DFT results

| formula | space group | system | functional | calculated direct gap E_g,dir [eV] | ΔE vs. the undeformed cell [meV atom⁻¹] | shear component of the stress tensor [GPa] |
|---|---|---|---|---|---|---|
| rhombohedral antimony telluride | R-3m | +1.12% [1-100]/[0001] shear strain | HSE06+D3 | 0.372 | 0.264 | 0.230 |